Simulation summary

r2SCAN+rVV10 gives rucklidgeite (PbBi2Te4) in R-3m a cell volume per atom of 34.6 Å³ per atom. DFT (r2SCAN) gives interstitial H in Mg3Rh in P63cm a binding energy (BE) of one additional H atom of 0.33 eV, a volume change on inserting one H atom of 2.8 Å^3 and a ΔM$_{tot}$ of the cell on adding one H atom of 0.00 Bohr magnetons. r2SCAN+rVV10 predicts that ThAuN (001) in P4/nmm, #129 has an ionization potential (IP) of 5.03 eV. r2SCAN+rVV10 predicts that MoPbLi$_2$O$_6$ in R3, #146 has a calculated energy band gap of 1.73 eV. DFT (r2SCAN) predicts that Co$_4$SiP in Pmn2$_1$, #31 has a cell volume per atom of 10.8 Å³ per atom. DFT (r2SCAN) predicts that RhAcSi$_3$ (100) in I4mm, #107 has a γ$_{surf}$ of 1.14 J/m2. r2SCAN+rVV10 predicts that delta′-Al$_3$Li (100) has a γ$_{surf}$ of 1.15 J/m2. golden rule with model ε(q) on k·p from HSE with spin-orbit coupling, exact exchange interpolated by composition gives Ga$_3$InAs$_4$ at a strain of +2% a log₁₀ C$_n$ (direct Auger) of -29.94 cm⁶/s. Our DFT code (PBE) predicts that a layer of Ga$_3$InP$_3$As on −1.2%-strained Ga$_3$InAs$_4$, starting with the cation plane (remark: positive if it keeps its carrier in the second material) has a valence band edge offset of 0.268 eV and a conduction band offset (CBO) of 0.388 eV. r2SCAN+rVV10 gives the (312) surface of α-KHF2 in I4/mcm a γ$_{surf}$ of 0.39 J/m2. RPBE predicts that Au$_3$Pd$_2$Sm (101) in Imm2, #44 has an E$_{ads}$(C) from RPBE of 3.57 eV, a RPBE-calculated adsorption energy E$_{ads}$ for CH$_3$ of 0.82 eV and a RPBE adsorption energy of C relative to that of CH$_3$ of 2.75 eV. VASP (PBEsol, Makov-Payne) gives 3-fold V$_O$ beside the dopant in Si-doped polar HfO$_2$ with Δμ(O) = −2 eV a trap depth of the first electron of 1.32 eV, a first-electron relaxation energy of 1.33 eV and an E$_{binding}$ of 1.06 eV. DFT (PBE) predicts that the (110) surface of BaPb3 in Pm-3m has a vacuum work function of 3.24 eV. r2SCAN+rVV10 predicts that NbO2Br in Pbcm has a crystallographic density D$_x$ of 4.91 g/cm3, an energy relative to competing phases of -11 meV atom⁻¹ and a crystal binding energy relative to isolated atoms of 5.86 eV/atom. Our DFT code (r2SCAN) gives Cu2O, doped with 10^18.5 cm⁻³ N, grown at 600 °C with anion share 1 a log₁₀ of the hole density in cm⁻³ of 19.15, a log₁₀(solubility/cm⁻³) of 15.30 and a solute supersaturation Δμ of 0.555 eV. DFT (r2SCAN) predicts that YAlGe in Cmcm has a crystallographic density D$_x$ of 5.15 g/cm3, an energy relative to competing phases of -27 meV atom⁻¹, a crystal binding energy relative to isolated atoms of 4.59 eV/atom and a N(E$_F$) of 0.26 per eV per atom.